DFT results

At the RPBE-D3//r²SCAN+rVV10 level, HNMe2 adsorbed on zinc-blende ZnS(110), with one H2S for each top Zn, a third of them split into SH and H (coverage 0.82 per nm², intact) (remark: not checked against measurements; the surface is metastable, as it has a lower form; at best metastable, as a reacted form is lower in r2SCAN+rVV10) shows an adsorbate binding energy Eb (more negative = stronger binding) of -0.42 eV.
At the PBE0-D3(BJ) on r²SCAN+rVV10 geometries level, the reaction Sn-O + HBr → Sn-Br + H-O of one molecule with one Sn-O bond in glassy SnO2 (for one 2.04 Å Sn–O bond chosen for its low-energy transition state, attacked Sn coordinated by 6 O, leaving O by 3 Sn, Sn–O–Sn angles 100° and 121° to that bond) (remark: the same calculation in r2SCAN+rVV10 missed its lab check on reaction energies; a learned potential made the glass; other bonds change too; the search is unsure in glasses with a metal; the molecule splits at another bond first; the attacked bond doesn't fully break) shows a reaction energy relative to the gas-phase molecule and the pristine glass (negative = exothermic) of 0.32 eV.
At the r²SCAN with a full core hole level, an O atom (of a hydroxyl; neighbours In at 2.11 Å (which has 6 O), Zn at 2.13 Å (5 O); H at 1.008 Å; 1.01 Å from the defect) at interstitial H (charge +1; as a hydroxyl; nearest metals In at 2.5 Å, In at 2.6 Å, Zn at 2.6 Å, In at 2.7 Å and Zn at 2.7 Å) in amorphous In-Ga-Zn oxide (In:Ga:Zn = 5:1:3) (1 eV broadening, energy scale calibrated to ZnO's measured peak) (remark: not checked against measurements; a learned potential made the glass) shows a X-ray absorption cross-section σ at O K-edge peak 1 of 4 of 0.79 Mb, an O K-edge XANES peak height (absolute cross section, 2nd of 4 peaks) of 0.87 Mb, an O K-edge XAS peak height (absolute cross section, 3rd of 4 peaks) of 0.97 Mb and an O K-edge NEXAFS peak height (absolute cross section, 4th of 4 peaks) of 1.05 Mb.
At the HSE06 ΔSCF on r²SCAN+rVV10 geometries level, a Si atom (in SiH3; bonded to 3 H, and to O of the surface) of the adsorbed product of the step O-H* + SiH3(NiPr2) → O-SiH3* + HNiPr2 on hydroxyl-covered m-ZrO2(-111) with terminal OH at 2.3/nm², bridging OH at 2.3/nm² and H2O at 2.3/nm² (θ = 0.75 nm⁻²) (remark: its lab check passed, but had no case like this; the product may have lower forms) shows a Si 2p3/2 core-level binding energy (CLBE, from the surface's pre-adsorption vacuum level, aligned to one measured peak) of 106.12 eV.
At the r²SCAN ΔSCF on r²SCAN+rVV10 geometries level, a surface Ga atom (bonded to 3 As, and to O of the adsorbate; 0.4 Å below the adsorbate-free surface's top heavy atom) beside reacted H2O2 (split into OH (on As) and OH (on Ga)) on bare In0.5Ga0.5As(110) (coverage 0.69 per nm²) (remark: its lab check passed, but had no case like this; the alloy is an ordered stand-in; other products may be lower) shows a Ga 2p3/2 CLS relative to the substrate component of -0.46 eV, a Ga 2p3/2 core-level shift excluding final-state screening, relative to the same line of the substrate of -0.88 eV and a final-state term of ΔEB(Ga 2p3/2) relative to the substrate peak of 0.42 eV.
According to HSE06, Ti_Ga + H near the interface of amorphous HfO2 on amorphous InGaZnO4 (a-InGaZnO4 side of interface 1, d = 2.9 Å) (remark: one site in one model; not checked against measurements) has a H binding energy relative to interstitial H 5.8 Å into a-InGaZnO4, positive if bound, EF at the VBM of a-InGaZnO4 of -0.50 eV, an E_bind (> 0 if bound) relative to interstitial H 5.8 Å into amorphous InGaZnO4, EF at mid-gap (a-InGaZnO4) of -0.50 eV and a binding energy versus interstitial H 5.8 Å into amorphous InGaZnO4, positive if bound, n-type limit with EF at the a-InGaZnO4 CBM of -0.50 eV.
According to r²SCAN-D4//ωB97X-D3(BJ), the gas-phase ion-pair formation e⁻ + SeMe(NEt2) → Se(NEt2)⁺ + CH3⁻ + e⁻ (remark: not checked against measurements) has a thermochemical onset at 0 K of 9.55 eV.
At the HSE06 at r²SCAN's lattice level, scandium replacing silicon adjacent to magnesium replacing silicon (Sc_Si–Mg_Si) in 4H-SiC (4H polytype, charge state -1, point group Cs) (remark: the ground state's spin is unsure) shows an interatomic distance d_Mg–C from the defect Mg, averaged over 4 adjacent C atoms of 2.082 Å.
At the r²SCAN on HSE06 geometries level, sulfur replacing nitrogen adjacent to lithium replacing aluminum (S_N–Li_Al) in AlN (aluminum nitride) (charge +1, spin 1, about Cs symmetry, nucleus: N with 3 Al at 1.89 to 1.93 Å and 1 Li at 2.10 Å, with the most spin, mean of 2 alike) shows a ¹⁴N NQCC of 5.08 MHz and an atomic spin population (Voronoi partitioning) of 0.714 electrons.
At the RPBE//r²SCAN+rVV10 level, the reaction CoCp(CO)2 → Co(C5H5)(CO)* + CO* (dissociative adsorption) on clean Cu(100) (surface supercell of 1.01 nm²) (remark: r2SCAN+rVV10 missed its lab check on barriers; a higher saddle may lie on the way; a structure isn't fully relaxed) shows a transition-state energy relative to the separated reactants of 0.62 eV and a reverse barrier height Eb,rev of 0.32 eV.
According to HSE06, zinc replacing aluminum adjacent to zinc replacing aluminum (Zn_Al–Zn_Al) in alpha-Al2O3 (R-3c, rhombohedral) (charge -1, spin 1/2, about C1 symmetry, nucleus: O with 3 Al at 1.82 to 1.93 Å and 1 Zn at 1.92 Å, 3.91 Å from the atom with the most spin) (remark: HSE06, which gave the structure, may spread the hole too far) has an isotropic hyperfine parameter a for ¹⁷O of -10.2 MHz, an anisotropic ¹⁷O hyperfine coupling constant b (A∥ = a + 2b) of -7.77 MHz, a ¹⁷O quadrupole coupling constant of 2.36 MHz, a η of 0.58, an atomic spin population (Voronoi partitioning) of 0.043 electrons and a s-orbital spin population in the atom's PAW sphere of 0.002 electrons.
According to HISS, hafnium replacing silicon adjacent to fluorine replacing oxygen (Hf_Si–F_O) in α-quartz SiO2 (spin state with total moment 1 μB for defect charge 0 and 0 μB for defect charge -1, metastable form of the defect at charge 0) (remark: one charge is never the lowest (negative U); it has rearranged away from the named sites; such values missed their lab check) has an E_rel (q = 0, from the q = -1 geometry) of 2.04 eV and an E_rel (q = -1, from the q = 0 geometry) of 3.37 eV.